Crystal, Space group, Theory, Result
Sc3PtIn3Sn2, P-62m, r2SCAN meta-GGA, Pt–In nearest-neighbor distance 2.77 Å; In–Sn nearest-neighbor distance 2.86 Å; Sc–Pt nearest-neighbor distance 2.87 Å
Rb₄La₃BiSe₈, "R3̄m, no. 166", r²SCAN+rVV10, bulk modulus 37 GPa
NaPb2IO6, P21/c, r²SCAN shifted to the HSE06 gap + spin-orbit coupling, "photon energy at which the direct absorption coefficient reaches 1 μm⁻¹ 4.26 eV; calculated offset of the absorption onset above the band gap 0.07 eV; photon energy at which the direct absorption coefficient reaches 10 μm⁻¹ 4.49 eV; 589 nm absorption coefficient due to k-conserving transitions 0.00 per μm; ideal solar cell efficiency η (thickness L = 0.5 μm, direct absorption) 0.0 %"
Ba₂Fe₁₁Ge₂O₂₂, "P3̄m1, no. 164", r²SCAN+U, V/N 12 Å³ per atom
Rb₂PbS₂, "P2₁/c, no. 14", HSE06 hybrid DFT, calculated bandgap energy 2.2 eV
Cs3HgSn4, Pmmn, r2SCAN meta-GGA, V/N 44 Å³ per atom
Li2MnV2S6, C2/m, r2SCAN meta-GGA, V–S nearest-neighbor distance 2.35 Å; Mn–S nearest-neighbor distance 2.37 Å; Li–S nearest-neighbor distance 2.55 Å
IrPdPt, "C2/m, no. 12", r2SCAN meta-GGA, ε1 at 633 nm -29; imaginary part of the dielectric function at 633 nm 30
Cu₉Fe₉S₁₆, "P4̄2m, no. 111", r2SCAN meta-GGA, ε1 at 633 nm 7.7; imaginary part of the dielectric function at 633 nm 17
Y2RhZn, P4/mmm, r2SCAN meta-GGA, imaginary part of the interband dielectric function at 3 eV 8.5; imaginary part of the interband dielectric function at 5 eV 11
Na2NiNpO6, I4/mmm, r²SCAN+U, V/N 12 Å³ per atom
YTe, "P6₃/mmc, no. 194", r²SCAN+rVV10, elastic stiffness C11 93.8 GPa; elastic stiffness C12 48.0 GPa; elastic stiffness C13 59.8 GPa; elastic stiffness C33 99.8 GPa; elastic stiffness C44 62.0 GPa
CsRb₂TlBr₄, "P2/m, no. 10", r²SCAN+rVV10, Cs 5p electron count per atom (filled states) 6.0; occupied Cs 5p band center relative to the valence band maximum -6.63 eV; Rb 4p electron count per atom (filled states) 6.0; occupied Rb 4p band center relative to the valence band maximum -9.23 eV; Tl 6s electron count per atom (filled states) 2.0; occupied Tl 6s band center relative to the valence band maximum -3.25 eV
ordered Ba₀.₃Ca₀.₇, "C2/m, no. 12", r2SCAN meta-GGA, elastic stiffness C46 2.2 GPa
RbTlOsF₆, "P312, no. 149", r²SCAN shifted to the HSE06 gap, "calculated offset of the absorption onset above the band gap 0.01 eV; photon energy at which the direct absorption coefficient reaches 10 μm⁻¹ 5.42 eV; 589 nm absorption coefficient due to k-conserving transitions 0.00 per μm; ideal solar cell efficiency η (thickness L = 0.5 μm, direct absorption) 4.5 %"
Ag6MnGeS8, F-43m, r2SCAN meta-GGA, total magnetic moment per atom 0.1 μB per atom
Li₂Nb(PO₄)₂, "Pnnm, no. 58", r2SCAN meta-GGA, electron mass parallel to the a-axis 2.6 m₀; effective electron mass in the b direction 4.5 m₀; me*[001] 5.8 m₀
Ta₂Mn₃Co, "R3̄m, no. 166", r2SCAN meta-GGA, intensity reflection coefficient at 450 nm 56 %; intensity reflection coefficient at 550 nm 59 %; intensity reflection coefficient at 633 nm 61 %; intensity reflection coefficient at 650 nm 61 %
Ti₄RhIn₃, "P4/mmm, no. 123", r2SCAN meta-GGA, imaginary part of the interband dielectric function at 3 eV 14; imaginary part of the interband dielectric function at 5 eV 17
Na₂YCuF₈, "P1̄, no. 2", r2SCAN meta-GGA, average Bader volume of Na 8.2 Å3; average Bader volume of Y 12.6 Å3; average Bader volume of Cu 9.3 Å3; average Bader volume of F 15.8 Å3
ScZrInAl, "P4mm, no. 99", r2SCAN meta-GGA, total magnetic moment per atom 0.1 μB per atom
C₆H₈Li₂O₁₀S₂, "P1̄, no. 2", HSE06 hybrid DFT, calculated bandgap energy 5.1 eV
Mg₃Ni, "Pnma, no. 62", r2SCAN meta-GGA, DOS at EF 0.47 per eV per atom
CaNiRhO₄, "C2/c, no. 15", r²SCAN+U, elastic stiffness C44 67.7 GPa; elastic stiffness C55 61.6 GPa; elastic stiffness C66 54.7 GPa; elastic stiffness C15 11.4 GPa; elastic stiffness C25 -2.5 GPa; elastic stiffness C35 15.8 GPa
YCr2Si2, I4/mmm, r2SCAN meta-GGA, mean atoms-in-molecules (AIM) charge on Y 1.67 e; mean atoms-in-molecules (AIM) charge on Cr 0.43 e; mean atoms-in-molecules (AIM) charge on Si -1.27 e
LaPd₂Al, "R3̄m, no. 166", r2SCAN meta-GGA, Pd–Al nearest-neighbor distance 2.61 Å; La–Pd nearest-neighbor distance 3.12 Å
Y₂Zn, "Pnma, no. 62", r2SCAN meta-GGA, bare plasma frequency ωpl 1.43 eV; RMS Fermi velocity 2.66 ×10⁵ m/s; λ × ρ0 69.3 ×10⁻¹⁶ Ω m²; plasma frequency along the direction where it is lowest 1.28 eV; highest plasma frequency ωp in any direction 1.55 eV; ρλ along the most favorable axis 57.5 ×10⁻¹⁶ Ω m²
SrAg₂V₄O₁₂, "P4/nbm, no. 125", r2SCAN meta-GGA, shear elastic modulus 22.2 GPa; Young's modulus 59.2 GPa; Poisson's ratio σ 0.33; ρ 4.20 g/cm3; incompressibility K 59.2 GPa; universal anisotropy index A^U 0.08
Sc₂HfAg, "P4/mmm, no. 123", r2SCAN meta-GGA, EFG Vzz (Sc) -0.75 ×10²¹ V/m²; electric field gradient asymmetry η at the scandium nucleus 0.00; magnitude of the Sc quadrupole coupling constant 3.97 MHz; highest ν_NQR(Sc) 0.850 MHz; EFG Vzz (Hf) 5.32 ×10²¹ V/m²; electric field gradient asymmetry η at the hafnium nucleus 0.00
Ti₄FeRu₃, "Pmmm, no. 47", r2SCAN meta-GGA, shear elastic modulus 112 GPa; Young's modulus 285 GPa; Poisson's ratio σ 0.27; ρ 8.11 g/cm3; incompressibility K 209 GPa; universal anisotropy index A^U 0.39
YRuPtGe₂, "I4̄m2, no. 119", r2SCAN meta-GGA, EFG Vzz (Ge) -4.89 ×10²¹ V/m²; electric field gradient asymmetry η at the germanium nucleus 0.33; magnitude of the Ge quadrupole coupling constant 23.2 MHz; highest ν_NQR(Ge) 3.83 MHz
Ba2Cu2Zn3, C2/m, r2SCAN meta-GGA, shear elastic modulus 16.3 GPa; Young's modulus 43.9 GPa; Poisson's ratio σ 0.34; ρ 6.24 g/cm3; incompressibility K 46.0 GPa; universal anisotropy index A^U 3.5